optB88-vdW//rev-vdW-DF2 predicts that SiH2OC(CF3)(CHC(CF3)(O))(ads) → SiHOC(CF3)(CHC(CF3)(O))(ads) + H(ads) on Rh(100) (remark: the same calculation in rev-vdW-DF2 missed its lab check; the saddle is mainly another motion than the bond's breaking; further bonds break past the saddle) has an activation barrier from the adsorbed reactant of 0.04 eV.
optB88-vdW//rev-vdW-DF2 predicts that the reaction Ru(CH2CHCH2)2(cod)* → Ru(cyclo[CCH2CH2CHCHCH2CH2CH])(CH2CHCH2)2* + H* on Ru(0001) precovered with 1.9 CH2CHCH2 per nm² (1.59 nm² cell, cod: 1,5-cyclooctadiene) (remark: the same calculation in rev-vdW-DF2 missed its lab check on clean surfaces' barriers; the barrier may be too high, as the path starts above the reactants' lowest state) has an activation barrier from the adsorbed reactant of 1.42 eV and an energy of the transition state less that on the clean surface, both relative to the gas of 0.67 eV.
optB88-vdW//rev-vdW-DF2 predicts that SiH3N(CH3)2(ads) → SiH2N(CH3)2(ads) + H(ads) on Si-terminated NiSi2(111), N(CH3)2-precovered at 3.5 nm⁻² (supercell area of 1.15 nm²) (remark: the same calculation in rev-vdW-DF2 missed its lab check on clean surfaces' barriers) has an activation barrier from the adsorbed reactant of 0.90 eV and an energy of the transition state relative to the gas-phase reactant of 0.26 eV.
optB88-vdW//rev-vdW-DF2 gives the decomposition of Rh(CH2CHCH2)(CO)2* to Rh(CH2CHCH2)(CO)* + CO* on the (110) face of RhAl terminated by both aluminum and rhodium and carrying 15.8 Al adatoms per square nanometer (supercell area of 1.01 nm²) (remark: the same calculation in rev-vdW-DF2 missed its lab check on clean surfaces' barriers; the surface itself rearranges) an activation barrier from the adsorbed reactant of 0.56 eV and an energy of the transition state relative to the gas-phase reactant of -1.70 eV.
rev-vdW-DF2 gives the reaction Ni(Me-amd)2* → Ni(CH3NC(CH3)NCH2)(Me-amd)* + H* on Al/Ni-terminated NiAl(110) precovered with 12.2 Al per nm² (1.64 nm² cell, Me-amd: N,N'-dimethylacetamidinate) (remark: this method missed its lab check on clean surfaces' barriers; the surface itself rearranges; an adsorbed state may be short-lived) an activation barrier from the adsorbed reactant of 1.74 eV.
optB88-vdW//rev-vdW-DF2 predicts that the elementary step Ir(acac)(CO)2* → Ir(CH3C(O)CC(CH3)O)(CO)2* + H* on NH-precovered Ir(211) (7.7 NH/nm²) (1.82 nm² cell, acac: acetylacetonate) (remark: the same calculation in rev-vdW-DF2 missed its lab check on clean surfaces' barriers; it may split as it lands; the barrier may be far too high, as the path may not begin at the reactant's lowest pose) has an activation barrier from the adsorbed reactant of 0.76 eV.
optB88-vdW//rev-vdW-DF2 predicts that the reaction SiClF2* → SiF2* + Cl* on Mo/Si-terminated tetragonal MoSi2(110) (remark: the same calculation in rev-vdW-DF2 missed its lab check) has an activation barrier from the adsorbed reactant of 0.04 eV.
RPBE//rev-vdW-DF2 gives ligand loss from adsorbed Al(CH3CH(CH2)CH3) yielding one Al adatom and adsorbed CH3CH(CH2)CH3 on Al-terminated Ni2Al3(10-11) an activation barrier from the adsorbed reactant of 1.02 eV.